Simulation summary

Formula; System; Theory; Remark; Result
amorphous In-Ga-Zn oxide (In:Ga:Zn = 2:1:1); "O atom (bonded to 1 In, 1 Ga and 2 Zn; 2.84 Å from the defect) at an O vacancy holding one H (charge +1; as H on metal; the missing O was bonded to 3 In and 1 Zn; nearest metals In at 2.0 Å, Zn at 2.0 Å, In at 2.3 Å, In at 2.4 Å and Ga at 3.2 Å)"; r²SCAN; "such values missed their lab check; a learned potential made the glass"; "¹⁷O quadrupolar coupling constant C_Q 4.10 MHz; asymmetry parameter of the nuclear quadrupole interaction 0.46"
a-Ga-Zn-O (cation ratio Ga:Zn = 1:2); "O atom (neighbours Ga at 1.86 Å (which has 4 O), Ga at 1.90 Å (5 O), Zn at 1.96 Å (4 O); 3.1 Å from the defect) at an O vacancy holding two H (charge 0; as two H on metals; the missing O was bonded to 4 Zn; nearest metals Zn at 1.6 Å, Zn at 1.8 Å, Zn at 2.3 Å, Zn at 2.6 Å and Zn at 3.4 Å)"; LAK on r2SCAN geometries; "such values missed their lab check; a learned potential made the glass"; "¹⁷O quadrupolar coupling constant C_Q 2.66 MHz; asymmetry parameter of the nuclear quadrupole interaction 0.47"
a-In-Zn-O (cation ratio In:Zn = 5:1); O atom (bonded to 4 In at 2.13 to 2.40 Å) (the lower in coupling of 2 such), no defects, quench #5; LAK on r2SCAN geometries; "such values missed their lab check; a learned potential made the glass"; ¹⁷O quadrupolar coupling constant C_Q 2.02 MHz
amorphous In-Ga oxide (In:Ga = 1:1); "O atom (neighbours Ga at 1.88 Å (which has 4 O), In at 2.10 Å (6 O), In at 2.13 Å (4 O); 3.15 Å from the defect) at an O vacancy holding one H (charge -1; as H on metal; the missing O was bonded to 2 In and 2 Ga; nearest metals Ga at 2.3 Å, In at 2.3 Å, Ga at 2.5 Å, In at 2.7 Å and Ga at 2.8 Å)"; r²SCAN; "such values missed their lab check; a learned potential made the glass; it may ionize in a larger cell; metals trap two of the electrons, and in HSE06 such forms are almost never as stable as charge +1"; "¹⁷O quadrupolar coupling constant C_Q 4.27 MHz; asymmetry parameter of the nuclear quadrupole interaction 0.59"
amorphous In-Ga-Zn-O (In:Ga:Zn = 5:1:3); "O atom (bonded to 2 In and 2 Zn; 3.04 Å from the defect) at interstitial H (charge +1; as a hydroxyl; nearest metals In at 2.6 Å, In at 2.6 Å, In at 2.7 Å, In at 2.7 Å and In at 2.8 Å)"; r²SCAN; "such values missed their lab check; a learned potential made the glass"; "¹⁷O quadrupolar coupling constant C_Q 3.21 MHz; asymmetry parameter of the nuclear quadrupole interaction 0.41"
a-Ga-Zn-O (cation ratio Ga:Zn = 1:1); "O atom (bonded to 2 Ga and 1 Zn; 3.65 Å from the defect) at interstitial H (charge -1; as H on metal; nearest metals Ga at 1.5 Å, Zn at 2.1 Å, Ga at 2.7 Å, Zn at 2.9 Å and Ga at 3.1 Å)"; LAK on r2SCAN geometries; "such values missed their lab check; a learned potential made the glass; usually not the lowest form at this charge"; ¹⁷O quadrupolar coupling constant C_Q 4.93 MHz
amorphous In-Ga-Zn-O (In:Ga:Zn = 10:1:1); "O atom (bonded to 2 In and 1 Ga; 3.68 Å from the defect) at an O vacancy holding one H (charge -1; as H on metal; the missing O was bonded to 3 In and 1 Ga; nearest metals In at 1.8 Å, Ga at 1.9 Å, In at 2.4 Å, In at 2.8 Å and In at 3.4 Å)"; HSE06 on r2SCAN geometries; "such values missed their lab check; a learned potential made the glass; it may ionize in a larger cell; metals trap two of the electrons, and in HSE06 such forms are almost never as stable as charge +1"; ¹⁷O quadrupolar coupling constant C_Q 5.72 MHz
amorphous In-Ga-Zn-O (In:Ga:Zn = 4:1:1); O atom (bonded to 3 In and 2 Zn at 2.05 to 2.61 Å), no defects, quench #5; r2SCAN with semicore states; "such values missed their lab check; a learned potential made the glass"; ¹⁷O quadrupolar coupling constant C_Q -1.82 MHz
amorphous In-Zn oxide (In:Zn = 1:5); O atom (bonded to 4 Zn at 1.92 to 1.97 Å), defect-free, quenched sample 4; r2SCAN with semicore states; "such values missed their lab check; a learned potential made the glass"; ¹⁷O quadrupolar coupling constant C_Q 1.57 MHz
amorphous In-Ga-Zn oxide (In:Ga:Zn = 1:2:1); "O atom (bonded to 3 Ga; to 3 Ga and 1 Zn without the defect; 3.59 Å from the defect) at an O vacancy with two H 2.2 and 4.7 Å away (charge +2; as one H on metal and a hydroxyl; the missing O was bonded to 2 In, 1 Ga and 1 Zn; the metals nearest to the vacant site are Zn at 2.0 Å, Ga at 2.1 Å, In at 2.5 Å, In at 2.9 Å and Ga at 3.2 Å)"; LAK on r2SCAN geometries; "such values missed their lab check; a learned potential made the glass"; ¹⁷O quadrupolar coupling constant C_Q 3.59 MHz
amorphous In-Ga-Zn-O (In:Ga:Zn = 3:2:1); "O atom (bonded to 2 Ga and 2 Zn; 2.71 Å from the defect) at interstitial H (charge +1; as a hydroxyl; nearest metals Ga at 2.2 Å, Ga at 2.4 Å, Zn at 2.5 Å, In at 3.0 Å and In at 3.0 Å)"; LAK on r2SCAN geometries; "such values missed their lab check; a learned potential made the glass"; ¹⁷O quadrupolar coupling constant C_Q 3.36 MHz
a-In-Ga-O (cation ratio In:Ga = 2:1); O atom (bonded to 2 In and 1 Ga at 1.82 to 2.06 Å), no defects, quench #7; r2SCAN with semicore states; "such values missed their lab check; a learned potential made the glass"; ¹⁷O quadrupolar coupling constant C_Q 4.80 MHz
amorphous In-Ga-Zn oxide (In:Ga:Zn = 3:1:2); "O atom (bonded to 4 In; 3.11 Å from the defect) at an O vacancy with one H 2.8 Å away (charge -1; as H on metal; the missing O was bonded to 2 In, 1 Ga and 1 Zn; the metals nearest to the vacant site are In at 1.5 Å, In at 2.1 Å, Zn at 2.2 Å, Ga at 2.2 Å and Ga at 3.4 Å)"; r²SCAN; "such values missed their lab check; a learned potential made the glass; metals trap two of the electrons, and in HSE06 such forms are almost never as stable as charge +1"; "¹⁷O quadrupolar coupling constant C_Q 1.86 MHz; asymmetry parameter of the nuclear quadrupole interaction 0.87"
amorphous In2O3 (a-In2O3); O atom (bonded to 4 In at 2.10 to 2.48 Å), no defects, quench #5; LAK on r2SCAN geometries; "such values missed their lab check; a learned potential made the glass"; ¹⁷O quadrupolar coupling constant C_Q -2.76 MHz
amorphous In-Ga oxide (In:Ga = 1:5); "O atom (bonded to 2 In and 1 Ga; 3.04 Å from the defect) at an O vacancy (charge 0; the missing O was bonded to 1 In and 2 Ga; nearest metals Ga at 1.5 Å, In at 1.8 Å, Ga at 2.3 Å, Ga at 3.2 Å and Ga at 3.4 Å)"; LAK on r2SCAN geometries; "such values missed their lab check; a learned potential made the glass"; ¹⁷O quadrupolar coupling constant C_Q 4.02 MHz
amorphous In-Ga-Zn-O (In:Ga:Zn = 1:3:6); "O atom (bonded to 1 In, 1 Ga and 1 Zn; 2.85 Å from the defect) at an O vacancy holding one H (charge +1; as H on metal; the missing O was bonded to 1 Ga and 3 Zn; nearest metals Zn at 1.8 Å, Zn at 1.8 Å, Zn at 2.7 Å, Zn at 2.9 Å and Ga at 2.9 Å)"; LAK on r2SCAN geometries; "such values missed their lab check; a learned potential made the glass; includes a lasting rearrangement of the glass"; ¹⁷O quadrupolar coupling constant C_Q 5.50 MHz
amorphous In-Ga-Zn-O (In:Ga:Zn = 1:1:4); "O atom (bonded to 2 In and 2 Zn; 2.75 Å from the defect) at an O vacancy (charge 0; the missing O was bonded to 1 In and 2 Zn; nearest metals Zn at 1.6 Å, Zn at 1.7 Å, In at 1.8 Å, Zn at 2.8 Å and In at 3.0 Å)"; LAK on r2SCAN geometries; "such values missed their lab check; a learned potential made the glass"; ¹⁷O quadrupolar coupling constant C_Q 2.74 MHz
low-density amorphous InGaZnO4 (5.24 g/cm³); "O atom (bonded to 2 In and 2 Zn; 3.98 Å from the defect) at an O vacancy with one H 3.1 Å away (charge -1; as H on metal; the missing O was bonded to 1 In, 2 Ga and 1 Zn; the metals nearest to the vacant site are Zn at 1.6 Å, In at 2.0 Å, Ga at 2.3 Å, In at 3.2 Å and Ga at 3.4 Å)"; LAK on r2SCAN geometries; "such values missed their lab check; a learned potential made the glass; it may ionize in a larger cell; metals trap two of the electrons, and in HSE06 such forms are almost never as stable as charge +1"; ¹⁷O quadrupolar coupling constant C_Q 3.05 MHz
amorphous In-Ga-Zn-O (In:Ga:Zn = 4:2:3); "O atom (bonded to 3 In and 1 Zn; 2.51 Å from the defect) at an O vacancy holding two H (charge 0; as two H on metals; the missing O was bonded to 1 In, 1 Ga and 2 Zn; nearest metals Ga at 1.6 Å, Zn at 1.9 Å, In at 2.5 Å, Zn at 2.7 Å and Zn at 3.4 Å)"; HSE06 on r2SCAN geometries; "such values missed their lab check; a learned potential made the glass"; ¹⁷O quadrupolar coupling constant C_Q 4.03 MHz
a-In-Zn-O (cation ratio In:Zn = 1:1); "O atom (bonded to 1 In and 3 Zn; 3.33 Å from the defect) at interstitial H (charge -1; as a hydroxyl; nearest metals Zn at 2.5 Å, Zn at 2.6 Å, Zn at 2.7 Å, In at 2.9 Å and Zn at 3.2 Å)"; HSE06 on r2SCAN geometries; "such values missed their lab check; a learned potential made the glass; it may ionize in a larger cell; metals trap two of the electrons, and in HSE06 such forms are almost never as stable as charge +1"; ¹⁷O quadrupolar coupling constant C_Q -1.78 MHz
a-In-Ga-O (cation ratio In:Ga = 3:1); "O atom (bonded to 3 In; 3.33 Å from the defect) at interstitial H (charge -1; as H on metal; nearest metals In at 1.8 Å, In at 2.1 Å, In at 2.8 Å, In at 2.9 Å and In at 3.5 Å)"; LAK on r2SCAN geometries; "such values missed their lab check; a learned potential made the glass; usually not the lowest form at this charge"; ¹⁷O quadrupolar coupling constant C_Q 4.51 MHz
amorphous In-Ga-Zn oxide (In:Ga:Zn = 1:4:1); "O atom (bonded to 1 In, 1 Ga and 1 Zn; 3.39 Å from the defect) at interstitial H (charge -1; as a hydroxyl; nearest metals Ga at 2.4 Å, Ga at 2.4 Å, Ga at 2.5 Å, In at 2.6 Å and Ga at 2.8 Å)"; LAK on r2SCAN geometries; "such values missed their lab check; a learned potential made the glass; metals trap two of the electrons, and in HSE06 such forms are almost never as stable as charge +1; includes a lasting rearrangement of the glass"; ¹⁷O quadrupolar coupling constant C_Q -4.46 MHz
amorphous In-Ga-Zn-O (In:Ga:Zn = 5:1:6); "O atom (bonded to 1 In, 1 Ga and 2 Zn; 3.32 Å from the defect) at an O vacancy holding one H (charge +1; as H on metal; the missing O was bonded to 4 Zn; nearest metals Zn at 1.9 Å, Zn at 1.9 Å, Zn at 1.9 Å, Zn at 2.2 Å and Ga at 3.4 Å)"; HSE06 on r2SCAN geometries; "such values missed their lab check; a learned potential made the glass"; ¹⁷O quadrupolar coupling constant C_Q 2.47 MHz
a-In-Ga-O (cation ratio In:Ga = 1:2); "O atom (bonded to 3 Ga; 3.73 Å from the defect) at interstitial H (charge -1; as H on metal; nearest metals Ga at 1.5 Å, In at 2.7 Å, Ga at 2.8 Å, Ga at 3.5 Å and Ga at 3.6 Å)"; HSE06 on r2SCAN geometries; "such values missed their lab check; a learned potential made the glass; usually not the lowest form at this charge; includes a lasting rearrangement of the glass"; ¹⁷O quadrupolar coupling constant C_Q 4.85 MHz